Relaxed structures from a DFT study of these cases:
- P on Si's site with added H near the interface of Si4O5N2 on Si(001)
- P on Si's site near the interface of Si4O5N2 on Si(001)

They can include metastable forms and reference structures, such as a clean host or a free molecule. Learned potentials proposed many of the starting structures, and made any amorphous part.

A periodic cell (H6N22O54PSi153, charge -1), relaxed in HSE06:
236
Lattice="11.5491 0 0 0 11.5491 0 -0.5436 -0.5228 28.8671" pbc="T T T"
O 10.917 7.284 0.147
O 0.394 11.334 0.325
O 3.307 11.304 0.349
Si 10.302 11.407 0.515
Si 2.201 3.554 0.641
Si 9.304 3.83 0.585
O 5.163 6.02 0.616
Si 4.949 11.24 0.633
Si 4.584 7.527 0.677
Si 5.189 3.286 0.82
Si 9.478 7.434 0.988
Si 2.284 7.564 1.042
Si 1.848 11.334 1.136
Si 9.573 1.775 1.83
O 5.563 8.062 1.861
Si 1.805 5.5 2.043
Si 9.562 9.558 1.969
Si 5.488 1.454 2.13
Si 5.474 5.222 2.053
Si 1.849 1.819 2.229
Si 9.379 5.508 2.235
Si 5.542 9.653 2.302
Si 1.826 9.404 2.395
Si 7.589 1.699 3.27
Si 11.368 1.838 3.421
Si 11.408 5.53 3.437
Si 7.396 5.581 3.435
Si 7.627 9.628 3.401
Si 3.657 5.535 3.526
Si 11.345 9.427 3.525
Si 3.706 1.705 3.634
Si 3.698 9.545 3.754
Si 7.508 3.62 4.749
Si 7.507 7.585 4.719
Si 11.367 7.468 4.82
Si 11.378 11.422 4.788
Si 7.595 11.46 4.827
Si 3.715 3.656 4.933
Si 11.388 3.675 4.874
Si 3.71 7.489 4.887
Si 3.655 11.429 5.061
Si 9.42 7.495 6.144
Si 5.661 3.634 6.238
Si 9.425 3.662 6.18
Si 1.746 7.5 6.196
Si 5.652 7.524 6.199
Si 5.672 11.397 6.234
Si 9.494 11.41 6.197
Si 1.758 3.65 6.25
Si 1.68 11.404 6.261
Si 1.725 9.441 7.54
Si 9.466 9.441 7.512
Si 1.737 1.744 7.626
Si 5.649 1.726 7.621
Si 9.472 1.748 7.585
Si 1.76 5.595 7.589
Si 5.665 5.592 7.569
Si 9.434 5.594 7.552
Si 5.633 9.449 7.563
Si 3.693 1.71 8.938
Si 3.712 5.596 8.928
Si 11.37 5.595 8.937
Si 7.563 9.444 8.911
Si 11.377 9.444 8.91
Si 3.662 9.457 8.879
Si -0.169 1.736 8.975
Si 7.566 1.699 8.972
Si 7.553 5.59 8.965
Si 3.699 3.638 10.272
Si 7.559 3.634 10.284
Si -0.156 3.657 10.302
Si -0.151 7.55 10.285
Si 7.559 7.548 10.292
Si 3.676 7.56 10.265
Si -0.155 11.338 10.326
Si 3.672 11.333 10.3
Si 7.558 11.315 10.35
Si 1.783 3.619 11.649
Si 5.629 3.62 11.615
Si 9.469 3.612 11.639
Si 5.605 7.618 11.611
Si 9.49 7.571 11.646
Si 1.769 7.514 11.673
Si 1.776 11.325 11.707
Si 5.583 11.306 11.672
Si 9.495 11.318 11.722
Si 5.584 5.634 12.812
Si 9.534 5.59 12.866
Si 5.592 1.686 12.994
Si 1.777 5.542 12.983
Si 1.754 1.709 13.065
Si 9.469 1.711 13.053
Si 1.811 9.409 13.109
Si 9.506 9.419 13.146
Si 5.611 9.451 13.153
Si 7.547 5.752 14.024
Si -0.173 5.459 14.307
Si 3.755 5.577 14.266
Si 3.708 1.702 14.402
Si 7.5 1.685 14.364
Si -0.178 1.646 14.451
Si -0.086 9.319 14.513
Si 7.568 9.595 14.53
Si 3.69 9.363 14.583
Si 7.37 3.827 15.251
Si 7.55 7.512 15.585
Si 3.709 3.691 15.674
Si 0.044 7.284 15.746
Si -0.161 -0.285 15.846
Si 3.708 -0.167 15.84
Si -0.246 3.577 15.8
Si 3.672 7.303 15.866
Si 7.628 -0.024 16.058
Si 9.092 3.849 16.73
Si 5.669 4.413 16.762
Si 9.519 7.079 16.8
H 1.766 1.673 16.919
Si 1.792 4.258 16.903
Si 5.77 6.763 16.942
P 1.808 6.58 17.025
Si 1.735 0.172 17.068
Si 5.568 -0.028 17.304
N 9.234 5.42 17.399
Si 9.686 -0.047 17.49
O 8.323 2.74 17.745
O 0.96 8.802 17.971
O 5.341 10.148 18.211
O 6.08 3.951 18.316
N 5.652 1.37 18.401
O 10.247 1.106 18.549
O 2.034 3.733 18.45
O 6.262 6.963 18.497
N 9.665 7.618 18.452
O 9.373 10.241 18.452
Si 6.923 2.591 18.576
Si 9.597 5.984 18.948
Si 1.814 0.083 19.407
O 11.009 5.381 19.437
Si 1.583 8.661 19.398
O 3.254 8.789 19.406
Si 9.345 8.961 19.436
Si 4.33 9.985 19.505
N 3.545 -0.008 19.589
Si 4.533 1.388 19.763
Si 7.089 7.073 19.89
Si 10.854 1.409 20.046
N 1.021 1.633 19.951
Si 1.932 3.162 19.967
N 7.755 8.67 20.042
O 7.422 2.303 20.077
N 8.404 5.907 20.142
N 1.181 10.222 20.196
O 1.177 7.266 20.338
N 3.48 2.609 20.541
Si 0.413 5.838 20.669
O 7.482 -0.303 20.837
O 10.337 9.155 20.752
O 5.317 9.698 20.769
O 10.115 2.597 20.879
O 1.369 4.474 20.854
H 6.079 6.861 20.932
O 10.562 0.138 20.994
Si 6.917 9.746 21.058
Si 7.026 1.207 21.223
Si -0.152 10.324 21.224
N 5.348 1.234 21.322
Si 9.01 5.68 21.727
Si 3.856 1.683 22.038
N 10.754 5.96 21.977
H 2.855 0.613 22.057
Si 9.243 2.703 22.26
O 8.649 4.201 22.277
O 7.974 1.697 22.437
O 8.086 6.726 22.558
O 7.206 9.282 22.603
O 0.403 10.433 22.761
Si 7.191 7.829 23.308
O 5.616 7.4 23.384
O 3.953 2.069 23.629
O 10.16 2.411 23.555
H 1.374 4.919 23.647
Si 10.968 6.216 23.672
O 10.806 7.792 24.065
Si 0.982 10.929 24.201
H 7.077 4.414 24.317
N 0.848 5.491 24.292
O 2.5 -0.033 24.351
O 9.661 5.591 24.431
O 3.22 8.089 24.36
O 0.068 0.593 24.743
Si 4.697 7.508 24.704
Si 3.582 1.061 24.887
N 7.816 7.771 24.909
Si 10.458 1.682 24.958
N 7.121 4.972 25.157
N 0.886 9.509 25.158
Si 8.391 6.118 25.288
Si 10.912 8.778 25.347
O 4.897 0.27 25.416
O 4.605 6.027 25.395
O 9.783 9.924 25.462
O 9.182 0.925 25.613
Si 2.191 8.508 25.562
N 5.369 8.617 25.836
Si 1.342 5.557 25.945
O 10.923 2.819 25.995
Si 7.049 8.838 26.036
N 7.26 10.557 26.04
O 3.048 1.973 26.115
Si 5.752 5.15 26.165
O 1.809 7.079 26.228
Si 8.888 11.023 26.261
O 2.475 4.481 26.378
Si 5.909 -0.082 26.65
O 10.892 7.925 26.716
O 2.957 9.367 26.683
N 5.108 3.683 26.796
N 8.877 6.176 26.917
Si 3.408 3.304 26.997
N 0.003 5.265 26.992
Si 4.452 9.093 27.191
O 6.457 1.296 27.302
Si -0.409 3.636 27.356
O 6.311 6.023 27.426
Si 10.463 6.522 27.407
O 7.451 8.381 27.549
Si 6.076 2.753 27.928
Si 7.641 6.798 27.931
N 5.092 10.536 27.89
O 9.219 11.019 27.855
O 0.719 2.848 28.193
O 4.382 7.892 28.253
O 9.906 3.635 28.369
O 7.446 3.404 28.485
H 1.223 7.267 28.551
N 3.192 2.996 28.715

A periodic cell (H7N22O54PSi153), relaxed in r2SCAN:
237
Lattice="11.5491 0 0 0 11.5491 0 -0.5436 -0.5228 28.8671" pbc="T T T"
O 10.912 7.292 0.159
O 3.304 11.328 0.32
O 0.397 11.355 0.298
Si 10.302 11.418 0.497
Si 9.298 3.842 0.567
O 5.147 6.027 0.59
Si 4.946 11.251 0.623
Si 2.197 3.561 0.655
Si 4.57 7.538 0.652
Si 5.197 3.284 0.827
Si 9.468 7.449 1
Si 2.27 7.597 1.01
Si 1.847 11.357 1.118
Si 9.56 1.79 1.808
O 5.548 8.074 1.842
Si 5.47 5.24 2.035
Si 1.79 5.534 2.014
Si 9.552 9.582 1.958
Si 5.485 1.458 2.134
Si 1.837 1.831 2.232
Si 9.376 5.519 2.224
Si 5.531 9.667 2.287
Si 1.818 9.431 2.379
Si 7.582 1.727 3.261
Si 11.351 1.866 3.408
Si 7.388 5.613 3.411
Si 11.402 5.568 3.42
Si 7.614 9.661 3.387
Si 3.644 5.569 3.499
Si 11.337 9.465 3.512
Si 3.697 1.731 3.63
Si 3.687 9.577 3.742
Si 7.493 3.66 4.729
Si 7.495 7.618 4.7
Si 7.58 -0.057 4.818
Si 11.353 7.507 4.807
Si 11.359 11.459 4.784
Si 3.693 3.697 4.908
Si 11.376 3.714 4.852
Si 3.694 7.521 4.87
Si 3.64 -0.09 5.057
Si 9.404 7.543 6.13
Si 5.658 -0.105 6.228
Si 9.472 -0.091 6.195
Si 1.741 3.697 6.231
Si 5.638 3.69 6.206
Si 9.412 3.716 6.154
Si 1.731 7.546 6.183
Si 5.636 7.567 6.179
Si 1.663 -0.098 6.256
Si 5.643 5.64 7.548
Si 9.416 5.642 7.536
Si 1.704 9.488 7.532
Si 5.614 9.491 7.547
Si 9.44 9.488 7.504
Si 1.718 1.802 7.612
Si 5.623 1.796 7.593
Si 9.449 1.816 7.566
Si 1.74 5.642 7.575
Si 3.676 1.782 8.919
Si 7.535 1.805 8.944
Si 3.693 5.65 8.913
Si 7.53 5.645 8.942
Si 11.35 5.649 8.924
Si 3.645 9.511 8.866
Si 7.535 9.497 8.904
Si 11.351 9.5 8.9
Si 11.356 1.806 8.956
Si -0.185 -0.139 10.298
Si 3.657 -0.145 10.269
Si 7.515 -0.131 10.28
Si -0.18 3.721 10.301
Si 3.682 3.703 10.269
Si 7.527 3.723 10.303
Si -0.179 7.603 10.272
Si 3.654 7.613 10.251
Si 7.528 7.587 10.279
Si 5.573 -0.131 11.632
Si 9.429 -0.119 11.646
Si 1.765 3.681 11.642
Si 5.591 3.722 11.648
Si 9.458 7.618 11.63
Si 5.577 7.67 11.606
Si 1.757 -0.143 11.664
Si 9.449 3.699 11.652
Si 1.742 7.581 11.655
Si 5.518 5.729 12.886
Si 9.521 5.665 12.915
Si 5.567 1.772 13.004
Si 9.422 1.778 13.038
Si 1.754 5.609 12.972
Si 9.406 9.533 13.026
Si 1.739 1.77 13.053
Si 1.792 9.498 13.058
Si 5.628 9.555 13.07
Si 7.516 5.803 14.058
Si -0.205 9.477 14.325
Si -0.212 1.7 14.409
Si 7.472 1.745 14.387
Si 3.681 1.804 14.415
Si -0.151 5.484 14.351
Si 3.655 5.69 14.358
Si 3.736 9.502 14.469
Si 7.544 9.641 14.509
Si 7.313 3.884 15.294
Si -0.083 7.496 15.55
Si 7.518 7.57 15.609
Si 3.619 3.771 15.733
Si -0.203 -0.227 15.79
Si 3.727 -0.095 15.807
Si -0.296 3.558 15.824
Si 3.679 7.558 15.85
Si 7.612 -0.005 16.06
Si 9.054 3.868 16.75
Si 5.6 4.454 16.811
Si 9.508 7.118 16.793
P 1.676 8.299 16.793
Si 1.733 0.116 17.014
H 1.718 1.623 17.048
Si 5.737 6.82 16.967
Si 1.687 4.079 17.055
H 1.57 5.548 17.215
Si 5.568 -0.043 17.309
N 9.312 5.445 17.393
Si 9.676 -0.053 17.479
O 8.294 2.777 17.793
O 5.357 10.097 18.198
O 1.381 7.683 18.282
N 5.641 1.333 18.443
O 6.024 3.95 18.354
N 9.802 7.625 18.439
O 10.235 1.099 18.542
O 6.274 6.967 18.515
O 9.484 10.213 18.462
Si 6.889 2.597 18.617
O 2.018 3.517 18.559
Si 9.714 5.99 18.946
Si 1.835 -0.103 19.36
Si 9.393 8.923 19.438
O 11.125 5.391 19.466
Si 4.426 9.913 19.543
N 3.554 -0.137 19.617
O 3.411 8.637 19.552
Si 1.81 8.326 19.723
Si 4.536 1.284 19.813
Si 7.139 7.041 19.889
N 1.036 1.411 19.992
N 7.801 8.643 20.012
Si 10.857 1.279 20.05
O 7.396 2.306 20.118
Si 1.92 2.953 20.067
N 8.485 5.901 20.114
N 1.18 9.941 20.066
N 3.48 2.468 20.619
O 1.353 7.057 20.702
O 7.564 -0.326 20.795
Si 0.442 5.649 20.817
O 10.365 8.993 20.788
O 5.412 9.674 20.802
O 10.575 -0.052 20.916
O 10.149 2.469 20.902
H 6.148 6.81 20.94
O 1.321 4.241 20.965
Si 7.015 9.723 21.064
Si 7.055 1.158 21.237
Si -0.108 10.164 21.196
N 5.378 1.112 21.359
Si 9.01 5.621 21.725
N 10.746 5.835 22.029
H 2.942 0.442 22.123
Si 3.893 1.556 22.102
O 8.615 4.132 22.218
Si 9.252 2.652 22.266
O 8.005 1.621 22.459
O 8.099 6.676 22.554
O 7.316 9.253 22.6
O 0.545 10.364 22.678
Si 7.23 7.799 23.315
O 5.64 7.415 23.367
O 10.176 2.445 23.566
O 3.949 2.025 23.662
H 1.241 4.7 23.748
Si 10.956 6.146 23.715
O 10.798 7.735 24.061
Si 1.007 10.882 24.172
H 7.072 4.37 24.337
N 0.859 5.452 24.309
O 3.226 8.085 24.336
O 2.513 -0.081 24.394
O 9.644 5.523 24.461
O 0.055 0.55 24.629
Si 4.706 7.506 24.687
Si 3.581 1.026 24.934
Si 10.488 1.666 24.943
N 7.835 7.739 24.918
N 0.875 9.473 25.129
N 7.106 4.944 25.168
Si 8.382 6.075 25.319
Si 10.901 8.744 25.335
O 4.918 0.26 25.431
O 4.597 6.021 25.373
O 9.788 9.909 25.423
Si 2.196 8.495 25.544
O 9.207 0.919 25.599
N 5.378 8.615 25.819
O 11.003 2.781 25.98
Si 1.348 5.542 25.964
Si 7.06 8.825 26.031
N 7.274 10.548 26.023
O 3.03 1.941 26.149
Si 5.73 5.139 26.166
O 1.811 7.069 26.216
Si 8.902 11.011 26.238
O 2.476 4.462 26.391
Si 5.938 -0.086 26.66
O 10.875 7.904 26.711
O 2.959 9.375 26.655
N 5.096 3.666 26.793
N 8.866 6.145 26.945
Si 3.402 3.283 27.018
N 0.005 5.251 27.01
Si 4.455 9.099 27.171
O 6.494 1.294 27.307
Si -0.394 3.612 27.351
O 6.29 6.03 27.415
Si 10.456 6.504 27.423
O 7.455 8.376 27.549
O 9.23 11.008 27.83
Si 6.08 2.75 27.928
Si 7.623 6.79 27.947
N 5.102 10.534 27.884
O 0.725 2.827 28.201
O 4.379 7.887 28.22
O 9.892 3.593 28.324
O 7.433 3.449 28.473
H 1.204 7.325 28.524
N 3.191 2.99 28.734

A periodic cell (H7N22O54PSi153), relaxed in r2SCAN:
237
Lattice="11.5491 0 0 0 11.5491 0 -0.5436 -0.5228 28.8671" pbc="T T T"
O 10.902 7.309 0.162
O 0.39 11.337 0.287
O 3.304 11.314 0.319
Si 10.296 11.418 0.482
Si 2.191 3.548 0.62
Si 9.291 3.852 0.589
O 5.154 6.016 0.585
Si 4.574 7.526 0.644
Si 4.947 11.248 0.619
Si 5.202 3.282 0.812
Si 9.457 7.447 1
Si 2.273 7.571 1.008
Si 1.842 11.337 1.108
Si 9.561 1.783 1.805
O 5.56 8.063 1.826
Si 5.469 5.226 2.032
Si 1.786 5.505 2.006
Si 9.545 9.577 1.952
Si 5.488 1.453 2.121
Si 1.834 1.818 2.208
Si 9.357 5.52 2.24
Si 5.535 9.653 2.279
Si 1.817 9.408 2.367
Si 7.585 1.704 3.257
Si 11.356 1.841 3.401
Si 11.398 5.538 3.418
Si 7.376 5.593 3.429
Si 7.614 9.638 3.386
Si 3.643 5.537 3.496
Si 11.337 9.435 3.499
Si 3.695 1.708 3.612
Si 3.688 9.546 3.728
Si 7.499 3.628 4.733
Si 7.496 7.596 4.707
Si 7.586 -0.084 4.814
Si 11.358 7.477 4.8
Si 11.37 11.425 4.769
Si 3.704 3.662 4.909
Si 11.38 3.681 4.852
Si 3.7 7.49 4.863
Si 3.646 11.43 5.036
Si 9.413 7.503 6.127
Si 5.649 3.639 6.217
Si 1.75 3.654 6.23
Si 9.419 3.669 6.161
Si 1.739 7.507 6.176
Si 5.64 7.53 6.182
Si 1.674 11.407 6.242
Si 5.66 11.4 6.213
Si 9.487 11.412 6.179
Si 5.658 5.597 7.549
Si 9.427 5.6 7.534
Si 1.719 9.446 7.525
Si 9.459 9.447 7.498
Si 5.624 9.455 7.547
Si 1.733 1.748 7.606
Si 5.639 1.73 7.597
Si 9.466 1.753 7.564
Si 1.754 5.6 7.569
Si 3.688 1.714 8.918
Si 7.557 1.701 8.946
Si 3.707 5.6 8.909
Si 7.545 5.593 8.947
Si 11.365 5.599 8.918
Si 7.554 9.45 8.895
Si 11.371 9.449 8.895
Si 3.656 9.463 8.866
Si 11.375 1.739 8.953
Si 3.675 7.562 10.249
Si 3.699 3.64 10.251
Si 7.55 3.631 10.26
Si -0.161 3.66 10.281
Si -0.154 7.552 10.268
Si 7.551 7.552 10.275
Si -0.16 11.345 10.308
Si 3.671 11.341 10.285
Si 7.55 11.324 10.332
Si 1.782 3.615 11.622
Si 5.626 3.622 11.601
Si 9.46 3.604 11.613
Si 5.602 7.622 11.601
Si 9.485 7.573 11.627
Si 1.767 7.517 11.654
Si 1.774 11.333 11.688
Si 5.58 11.319 11.663
Si 9.489 11.327 11.702
Si 5.59 5.636 12.799
Si 9.512 5.581 12.834
Si 5.589 1.696 12.993
Si 9.465 1.713 13.043
Si 1.785 5.537 12.954
Si 1.755 1.714 13.05
Si 1.815 9.417 13.085
Si 9.496 9.426 13.123
Si 5.612 9.462 13.139
Si 7.546 5.754 14.025
Si -0.185 5.401 14.245
Si 3.759 5.573 14.248
Si -0.174 1.646 14.439
Si 3.699 1.717 14.402
Si 7.502 1.7 14.362
Si -0.089 9.329 14.476
Si 7.57 9.602 14.52
Si 3.69 9.384 14.567
Si 7.372 3.837 15.265
Si 0.017 7.242 15.626
Si 7.542 7.526 15.584
Si 3.71 3.702 15.686
Si -0.159 -0.284 15.841
Si 3.707 -0.153 15.843
Si -0.249 3.568 15.802
Si 3.687 7.316 15.832
Si 7.632 -0.017 16.048
Si 9.099 3.86 16.739
Si 5.671 4.415 16.781
Si 9.522 7.08 16.775
Si 1.784 4.252 16.919
P 1.801 6.57 16.94
Si 5.768 6.765 16.942
H 1.747 1.66 17.035
Si 1.734 0.16 17.099
Si 5.582 -0.019 17.292
N 9.27 5.436 17.413
Si 9.685 -0.028 17.479
O 8.343 2.758 17.768
O 5.349 10.14 18.193
O 6.092 3.962 18.34
H -0.056 8.204 18.268
O 0.761 8.743 18.303
N 5.671 1.369 18.407
N 9.782 7.653 18.444
O 10.269 1.137 18.52
O 2.019 3.758 18.479
O 6.266 6.96 18.501
O 9.402 10.261 18.468
Si 6.94 2.598 18.591
Si 9.662 6.001 18.953
O 11.092 5.435 19.445
O 3.223 8.813 19.355
Si 9.343 8.979 19.449
Si 1.833 0.077 19.466
Si 4.349 9.991 19.486
N 3.565 -0.01 19.594
Si 1.617 8.651 19.678
Si 4.557 1.391 19.773
Si 7.1 7.049 19.89
Si 10.857 1.434 20.026
N 1.034 1.627 19.972
Si 1.951 3.154 19.989
N 7.76 8.655 20.024
O 7.441 2.302 20.09
N 8.454 5.92 20.129
N 1.242 10.233 20.357
N 3.502 2.608 20.545
O 1.247 7.245 20.512
O 7.483 -0.319 20.802
Si 0.434 5.798 20.756
O 10.354 9.16 20.761
O 5.315 9.658 20.751
O 10.533 0.148 20.946
O 10.133 2.63 20.86
O 1.385 4.441 20.91
H 6.101 6.819 20.934
Si 6.92 9.732 21.048
Si 7.049 1.192 21.228
N 5.369 1.223 21.335
Si -0.184 10.361 21.286
Si 9.011 5.672 21.737
N 10.754 5.929 22.006
H 2.877 0.612 22.059
Si 3.878 1.683 22.054
Si 9.262 2.705 22.254
O 8.627 4.19 22.267
O 8.02 1.661 22.432
O 8.087 6.732 22.541
O 7.218 9.28 22.589
O 0.298 10.511 22.83
Si 7.195 7.828 23.313
O 5.617 7.405 23.371
O 10.205 2.425 23.534
O 3.956 2.084 23.637
H 1.271 4.772 23.724
Si 10.969 6.204 23.704
O 10.82 7.785 24.071
O 2.49 -0.019 24.347
H 7.068 4.415 24.315
N 0.859 5.489 24.306
O 3.212 8.111 24.341
Si 0.957 10.972 24.259
O 9.648 5.579 24.435
Si 4.687 7.517 24.692
O 0.085 0.651 24.835
Si 3.574 1.071 24.898
N 7.826 7.773 24.907
Si 10.444 1.724 24.972
N 7.107 4.978 25.153
N 0.874 9.53 25.169
Si 8.384 6.112 25.304
Si 10.901 8.793 25.347
O 4.893 0.281 25.411
O 4.584 6.034 25.38
O 9.78 9.952 25.415
O 9.15 0.952 25.571
Si 2.19 8.535 25.553
N 5.37 8.623 25.818
O 10.845 2.891 25.998
Si 1.347 5.578 25.965
Si 7.05 8.845 26.029
N 7.256 10.565 26.013
O 3.025 1.983 26.115
Si 5.732 5.158 26.158
O 1.799 7.109 26.218
Si 8.879 11.043 26.226
O 2.477 4.499 26.395
Si 5.915 -0.071 26.642
O 10.86 7.954 26.725
O 2.963 9.404 26.661
N 5.101 3.685 26.785
N 8.868 6.174 26.93
Si 3.404 3.309 27.003
N 0.008 5.298 27.015
Si 4.454 9.106 27.174
O 6.476 1.305 27.286
Si -0.414 3.671 27.371
O 6.292 6.042 27.411
Si 10.453 6.544 27.423
O 7.45 8.393 27.545
O 9.221 11.04 27.817
Si 6.088 2.763 27.914
Si 7.623 6.806 27.939
N 5.101 10.543 27.879
O 0.734 2.843 28.144
O 4.369 7.887 28.215
O 7.466 3.433 28.436
O 9.94 3.682 28.43
H 1.21 7.296 28.521
N 3.195 2.987 28.715

A periodic cell (H7N22O54PSi153), relaxed in r2SCAN:
237
Lattice="11.5491 0 0 0 11.5491 0 -0.5436 -0.5228 28.8671" pbc="T T T"
O 10.906 7.31 0.166
O 0.391 11.333 0.286
O 3.306 11.311 0.319
Si 10.297 11.416 0.481
Si 2.194 3.544 0.617
Si 9.294 3.851 0.589
O 5.156 6.013 0.584
Si 4.574 7.523 0.643
Si 4.949 11.246 0.619
Si 5.206 3.28 0.811
Si 9.459 7.444 1.003
Si 2.274 7.568 1.005
Si 1.843 11.333 1.106
Si 9.561 1.78 1.803
O 5.56 8.06 1.825
Si 5.47 5.224 2.031
Si 1.786 5.502 2.003
Si 9.545 9.575 1.95
Si 5.489 1.451 2.12
Si 1.834 1.815 2.205
Si 9.357 5.517 2.241
Si 5.535 9.65 2.277
Si 1.817 9.403 2.364
Si 7.585 1.701 3.254
Si 11.356 1.838 3.398
Si 11.399 5.534 3.416
Si 7.376 5.591 3.428
Si 7.614 9.634 3.384
Si 3.642 5.534 3.493
Si 11.337 9.431 3.497
Si 3.694 1.705 3.608
Si 3.687 9.541 3.725
Si 7.498 3.624 4.73
Si 7.495 7.593 4.705
Si 7.585 -0.087 4.81
Si 11.38 3.677 4.85
Si 11.357 7.473 4.798
Si 11.37 11.421 4.765
Si 3.702 3.658 4.905
Si 3.698 7.486 4.86
Si 3.644 11.425 5.031
Si 9.412 7.498 6.125
Si 1.749 3.649 6.227
Si 5.647 3.635 6.212
Si 9.418 3.665 6.157
Si 1.737 7.502 6.173
Si 5.638 7.525 6.178
Si 1.673 11.402 6.237
Si 5.658 11.394 6.207
Si 9.487 11.407 6.175
Si 5.656 5.592 7.544
Si 9.425 5.595 7.531
Si 1.717 9.442 7.52
Si 9.457 9.442 7.495
Si 5.621 9.45 7.541
Si 1.731 1.742 7.6
Si 5.635 1.724 7.589
Si 9.465 1.748 7.558
Si 1.752 5.595 7.566
Si 3.686 1.706 8.91
Si 7.553 1.694 8.935
Si 11.373 1.733 8.947
Si 3.706 5.593 8.905
Si 7.543 5.586 8.943
Si 11.363 5.593 8.915
Si 7.551 9.444 8.89
Si 11.369 9.444 8.891
Si 3.655 9.457 8.86
Si 3.696 3.632 10.243
Si 3.673 7.557 10.243
Si 7.544 3.62 10.25
Si -0.163 3.651 10.277
Si -0.158 7.547 10.263
Si 7.548 7.546 10.269
Si -0.162 11.341 10.303
Si 3.67 11.335 10.278
Si 7.545 11.32 10.324
Si 1.782 3.607 11.616
Si 5.622 3.611 11.593
Si 9.452 3.587 11.601
Si 1.764 7.511 11.648
Si 5.598 7.616 11.597
Si 9.481 7.566 11.62
Si 1.773 11.328 11.68
Si 5.577 11.315 11.658
Si 9.483 11.322 11.693
Si 5.586 5.625 12.787
Si 9.496 5.565 12.813
Si 1.781 5.529 12.945
Si 1.758 1.707 13.046
Si 5.586 1.69 12.995
Si 9.461 1.703 13.041
Si 1.813 9.413 13.077
Si 9.487 9.423 13.112
Si 5.614 9.458 13.133
Si 7.538 5.74 14.015
Si -0.201 5.375 14.216
Si 3.759 5.566 14.237
Si -0.171 1.631 14.43
Si 3.697 1.711 14.408
Si 7.498 1.688 14.365
Si -0.096 9.333 14.458
Si 7.569 9.594 14.52
Si 3.69 9.391 14.556
Si 7.367 3.828 15.264
Si -0.03 7.23 15.568
Si 7.543 7.51 15.57
Si 3.709 3.703 15.688
Si -0.261 3.554 15.79
Si 3.709 7.322 15.81
Si -0.154 11.258 15.842
Si 3.71 -0.158 15.853
Si 7.634 -0.028 16.054
Si 9.095 3.847 16.738
Si 5.671 4.414 16.784
P 1.791 6.546 16.833
Si 9.511 7.069 16.783
Si 1.769 4.224 16.919
Si 5.78 6.764 16.947
H 1.746 1.652 17.034
Si 1.736 0.151 17.11
Si 5.585 -0.032 17.305
N 9.283 5.413 17.413
Si 9.694 -0.028 17.481
O 8.338 2.741 17.76
H 0.783 7.934 17.895
O 5.349 10.132 18.212
O 6.092 3.956 18.339
N 5.674 1.363 18.413
N 9.702 7.635 18.427
O 0.774 8.772 18.397
O 10.28 1.145 18.515
O 2.009 3.764 18.483
O 6.286 6.97 18.498
O 9.421 10.268 18.472
Si 6.941 2.593 18.594
Si 9.658 6.003 18.954
O 11.104 5.471 19.446
Si 9.374 8.97 19.434
Si 1.841 0.078 19.48
O 3.267 8.794 19.458
Si 4.372 9.992 19.526
N 3.573 -0.012 19.608
Si 4.562 1.392 19.779
Si 1.652 8.662 19.754
Si 7.124 7.067 19.891
Si 10.86 1.437 20.026
N 1.038 1.628 19.976
Si 1.95 3.155 19.997
N 7.786 8.669 20.036
O 7.446 2.309 20.093
N 8.457 5.912 20.139
N 1.25 10.246 20.385
N 3.506 2.611 20.545
O 1.287 7.237 20.558
O 7.51 -0.303 20.818
Si 0.44 5.806 20.768
O 10.368 9.155 20.763
O 5.351 9.689 20.785
O 10.531 0.149 20.942
O 10.136 2.632 20.861
O 1.382 4.439 20.914
H 6.115 6.844 20.928
Si 6.959 9.744 21.066
Si 7.057 1.202 21.236
N 5.376 1.232 21.34
Si -0.19 10.364 21.294
Si 9.016 5.672 21.743
N 10.759 5.929 22.014
H 2.883 0.618 22.063
Si 3.884 1.688 22.058
Si 9.271 2.708 22.26
O 8.639 4.192 22.282
O 8.023 1.674 22.443
O 8.096 6.732 22.552
O 7.253 9.29 22.608
O 0.281 10.521 22.842
Si 7.209 7.833 23.32
O 5.628 7.42 23.371
O 10.22 2.418 23.533
O 3.96 2.087 23.641
H 1.286 4.781 23.725
Si 10.974 6.202 23.71
O 10.825 7.785 24.075
O 2.491 -0.017 24.346
H 7.079 4.411 24.318
N 0.865 5.49 24.311
O 3.218 8.111 24.341
Si 0.957 10.975 24.266
O 9.657 5.578 24.447
Si 4.695 7.52 24.689
O 0.093 0.654 24.856
Si 3.576 1.071 24.899
N 7.833 7.771 24.916
Si 10.448 1.724 24.977
N 7.114 4.975 25.156
N 0.879 9.529 25.17
Si 8.39 6.11 25.31
Si 10.905 8.792 25.35
O 4.894 0.28 25.413
O 4.592 6.034 25.373
O 9.784 9.952 25.417
O 9.151 0.952 25.57
Si 2.195 8.536 25.552
N 5.375 8.622 25.822
O 10.839 2.897 26.001
Si 1.353 5.58 25.968
Si 7.054 8.843 26.034
N 7.259 10.563 26.015
O 3.026 1.983 26.116
Si 5.737 5.157 26.156
O 1.805 7.11 26.221
Si 8.881 11.043 26.225
O 2.484 4.502 26.398
Si 5.917 -0.073 26.642
O 10.862 7.955 26.729
O 2.968 9.406 26.66
N 5.105 3.685 26.783
N 8.872 6.171 26.937
Si 3.407 3.309 27.003
N 0.014 5.3 27.019
Si 4.457 9.105 27.175
O 6.479 1.304 27.285
Si -0.412 3.673 27.373
O 6.294 6.042 27.411
Si 10.456 6.545 27.427
O 7.452 8.392 27.552
O 9.223 11.042 27.817
Si 6.092 2.763 27.912
Si 7.625 6.804 27.942
N 5.105 10.542 27.88
O 0.739 2.841 28.139
O 4.368 7.886 28.215
O 7.472 3.432 28.433
O 9.948 3.684 28.438
H 1.213 7.295 28.519
N 3.199 2.985 28.715
